First-principles data

m-hafnia, titanium at the hafnium position, charge -1, spin 1/2, about C1 symmetry, nucleus: O with 2 Hf at 2.00 to 2.09 Å and 1 Ti at 2.05 Å, 2.05 Å from the atom with the most spin by r2SCAN on HSE06 geometries -> quadrupole coupling eQVzz/h of ¹⁷O 0.82 MHz, net spin on the atom (in its Voronoi cell) 0.017 electrons
bare (001) face of TiSi$_{2}$ in the C54 structure (Strukturbericht notation), HfCl4 adsorbed on a full inhibitor layer of acetic acid (bound by AcOH → C2H3O2* + H*; 3.2 per nm²), 1.57 nm² surface unit cell, gas-phase pressure of 10 Pa by transition-state theory on r2SCAN+rVV10 (remark: not checked against measurements; the slab has a lower form; with estimated vibrations) -> log10 of the equilibrium fractional coverage by the intact molecule, ignoring reactions (250 °C) 0.0
dissociation of adsorbed SiO into adsorbed O and Si on the Ni-terminated δ-Ni$_{2}$Si(100) surface (lattice parameters b < a < c) by RPBE//rev-vdW-DF2 (remark: not checked against measurements; the surface itself rearranges) -> reaction energy (each species adsorbed separately) 0.01 eV
1,3-CHD/Ru(10$\bar{1}$1), 1.59 nm² cell, chd: 1,3-cyclohexadiene by RPBE//rev-vdW-DF2 (remark: not checked against measurements; at best metastable in rev-vdW-DF2) -> mean adsorption energy per adsorbate (negative if bound) (0.6 per nm²) -0.95 eV, mean adsorption energy per adsorbate (negative if bound) (2.5 per nm²) -0.95 eV
H$_{2}$O + SiF(OH)$_{2}$(SiH$_{3}$) → SiF(OH)$_{3}$ + SiH$_{4}$ (in water), 1 M undissociated species in pure water, implicit solvent only by PBE0-D3(BJ)/SMD//B3LYP-D4 (remark: checked against only a few measurements) -> Gibbs energy of reaction at 25 °C -109.2 kJ/mol
the reaction Al(C2H5)F* → AlF* + C2H5* on Al-terminated Al3Ti(110) by optB88-vdW//rev-vdW-DF2 (remark: the same calculation in rev-vdW-DF2 missed its lab check; the top lies below the separated reactants or products) -> activation barrier from the adsorbed reactant 0.51 eV
rhodium metal [Fm$\bar{3}$m, #225], vacancy-assisted cobalt migration, on the Rh sublattice, in a pair with one Rh vacancy by DFT-r2SCAN -> Bader charge of Co (at the transition state) 0.45 e, magnetic moment of Co (at the transition state) 2.14 μB, relaxation volume (at the transition state) -4.2 Å³, shortest Co-Rh distance (at the transition state) 2.36 Å
hydrogen abstraction from NH$_{3}$* by acac*, yielding NH$_{2}$* and Hacac*, on Mo(321), Hacac: acetylacetone (enol), acac: acetylacetonate by optB88-vdW//rev-vdW-DF2 (remark: the same calculation in rev-vdW-DF2 missed its lab check) -> activation barrier from the separately adsorbed reactants 0.89 eV
H/Si(111), coverage 10.4 H nm⁻², adsorbed on the clean 2×2 adatom/rest-atom reconstruction, removal of one surface atom as SiH2(g), 1.53 nm² surface cell by rev-vdW-DF2//r2SCAN+rVV10 (remark: not checked against measurements; a rebuilt layer, which a real surface needn't reach; an upper bound) -> removal energy (at the easiest site found, with any ligands taken from the surface) 2.78 eV
SnO$_{2}$ (tetragonal, P42/mnm) with 6.25% Ta occupancy of the Sn site (1.7×10²¹ cm⁻³), neutral dopants arranged periodically, fixed undoped r2SCAN cell, without spin-orbit interaction by TASK on r2SCAN geometries (remark: the same calculation in HSE06 missed its lab check; dopant states pin the Fermi level, so the carrier count is an estimate) -> theoretical change in the band gap on doping (between the host-like band edges) 0.162 eV
amorphous InGaZnO_x (In/Ga/Zn molar ratio 1/4/1), O atom (bonded to 1 In and 2 Ga; 2.79 Å from the defect) at interstitial H (charge -1; as H on metal; nearest metals In at 1.9 Å, In at 2.0 Å, Zn at 2.8 Å, In at 2.9 Å and Ga at 3.2 Å) by HSE06 on r2SCAN geometries (remark: such values missed their lab check; a learned potential made the glass; usually not the lowest form at this charge) -> quadrupole coupling C_Q of ¹⁷O 4.84 MHz
a single Mo adatom on Cu(111) with Ti in a quarter of its top layer by r2SCAN+rVV10 (remark: this method missed its lab check on metal adatoms; the added element's arrangement is assumed) -> adsorption energy from the free atom (negative if bound) -2.758 eV
a 3-atom Pd cluster on bare TiN(100), lowest form found, unreacted with the surface by RPBE (remark: the same calculation in r2SCAN+rVV10 missed its lab check) -> binding energy per atom against isolated adatoms (positive if bound) 0.37 eV, energy to detach one atom as an isolated adatom 0.64 eV, binding energy per atom against free atoms (positive if bound) 2.23 eV
cubic Sc2O3 [Ia-3], N on O's site, in its lowest form at each charge by DD-r2SCAN (remark: the supercell may bias an open shell's anisotropy; not checked against measurements) -> lowest principal value of the elastic dipole (positive if it expands the crystal) (charge +2, Fermi level at the valence band top) -0.2 eV, middle principal value of the elastic dipole (positive if it expands the crystal) (charge +2, Fermi level at the valence band top) 6.0 eV, highest principal value of the elastic dipole (positive if it expands the crystal) (charge +2, Fermi level at the valence band top) 12.9 eV
amorphous In2O3, O atom (bonded to 4 In; 3.50 Å from the defect) at an O vacancy holding one H (charge -1; as H on metal; the missing O was bonded to 3 In; nearest metals In at 1.8 Å, In at 1.9 Å, In at 2.2 Å, In at 3.5 Å and In at 3.5 Å) by HSE06 on r2SCAN geometries (remark: such values missed their lab check; a learned potential made the glass; it may ionize in a larger cell; metals trap two of the electrons, and in HSE06 such forms are almost never as stable as charge +1) -> quadrupole coupling C_Q of ¹⁷O -2.02 MHz
D019 Al$_{3}$Y by r2SCAN + spin-orbit coupling + Boltzmann transport (remark: the same calculation in r2SCAN missed its lab check) -> phonon-limited resistivity at 295 K (along a) 22.9 μΩ cm, phonon-limited resistivity at 295 K (along c) 9.26 μΩ cm, phonon-limited resistivity at 295 K (averaged over directions) 15.4 μΩ cm
the reaction CNH* → CN* + H* on Mo/N-terminated β-Mo2N(001) by harmonic transition-state theory on optB88-vdW//rev-vdW-DF2 (remark: the same calculation in rev-vdW-DF2 missed its lab check on barriers; the program warned about an electronic state) -> log10 of the forward rate constant in s⁻¹ (200 °C) 5.7, log10 of the forward rate constant in s⁻¹ (300 °C) 7.1, log10 of the forward rate constant in s⁻¹ (400 °C) 8.0
gas-phase fragmentation of RuO$_{3}$⁺ to O⁺ and neutral RuO$_{2}$ by ωB97M-V//ωB97X-D3(BJ) (remark: not checked against measurements; unsure, as CCSD(T) disagrees; the double hybrid and the other functionals disagree) -> dissociation energy at 0 K 6.54 eV
Cu$_{2}$O(100) with bridging OH at an areal density of 5.6/nm², standing in for copper's native oxide, reaction O-H* + HfCl4 → O-HfCl3* + HCl at a full inhibitor layer of butanethiol (bound by BuSH + OH* → C4H9S* + H2O; 5.6 per nm²), less one molecule per cell,, 1.43 nm² surface unit cell, gas-phase pressure of 10 Pa by transition-state theory on rev-vdW-DF2//r2SCAN+rVV10 (remark: not checked against measurements; with estimated vibrations) -> log10 of the net rate per site in s⁻¹, ignoring competing reactions (150 °C) -10.7, log10 of the net rate per site in s⁻¹, ignoring competing reactions (250 °C) -8.7, log10 of the net rate per site in s⁻¹, ignoring competing reactions (350 °C) -7.4
amorphous SiO2 with 4.1 OH per nm², tetrakis(ethylmethylamido)hafnium adsorbed on a full inhibitor layer of acetic acid (bound by AcOH + OH* → C2H3O2* + H2O; 3.4 per nm²), 1.45 nm² cell by transition-state theory on optB88-vdW//r2SCAN+rVV10 (remark: not checked against measurements; one patch of a glass that a learned potential made; the slab has a lower form; with estimated vibrations) -> log10 of the rate constant of molecular desorption in s⁻¹ (150 °C) 10.6
two-atom system of uncharged Mn and Te in free space, lowest of the calculated electronic states by scalar-relativistic r2SCAN -> energy of the next electron configuration found above the lowest (0.35 Å apart) 0.56 eV, energy of the next electron configuration found above the lowest (0.4 Å apart) 0.53 eV, energy of the next electron configuration found above the lowest (0.45 Å apart) 0.88 eV, energy of the next electron configuration found above the lowest (0.6 Å apart) 0.90 eV, energy of the next electron configuration found above the lowest (0.8 Å apart) 0.42 eV, energy of the next electron configuration found above the lowest (1 Å apart) 0.18 eV
theta-aluminum oxide, aluminum–oxygen divacancy ($\mathrm{V_{Al}}$–$\mathrm{V_{O}}$), charge -2, spin 1/2, on the Al site with 4 O at a mean 1.77 Å and the O site with 3 Al at a mean 1.83 Å, about Cs symmetry, nucleus: O with 3 Al at 1.77 to 1.89 Å, 1.86 Å from the atom with the most spin, mean of 2 alike by r2SCAN on HSE06 geometries -> quadrupole coupling eQVzz/h of ¹⁷O 3.18 MHz, net spin on the atom (in its Voronoi cell) 0.018 electrons
In-Zn-O in the amorphous phase (In:Zn at. ratio 1:2), O atom (bonded to 1 In and 3 Zn; 2.86 Å from the defect) at interstitial H (charge +1; as a hydroxyl; nearest metals Zn at 2.4 Å, Zn at 2.6 Å, Zn at 2.6 Å, Zn at 2.6 Å and Zn at 2.7 Å) by DFT-r2SCAN (remark: such values missed their lab check; a learned potential made the glass; the structure isn't a minimum in HSE06) -> quadrupole coupling C_Q of ¹⁷O -2.07 MHz, field-gradient asymmetry η 0.74
amorphous-phase InGaZnO$_{4}$, Ga atom (bonded to 4 O; 3.42 Å from the defect) at an O vacancy holding one H (charge +1; as H on metal; the missing O was bonded to 1 Ga and 2 Zn; nearest metals Zn at 1.9 Å, Zn at 2.1 Å, Ga at 2.1 Å, Zn at 2.8 Å and In at 3.3 Å) by HSE06 on r2SCAN geometries (remark: such values missed their lab check; a learned potential made the glass; includes a lasting rearrangement of the glass) -> quadrupole coupling C_Q of ⁷¹Ga -30.2 MHz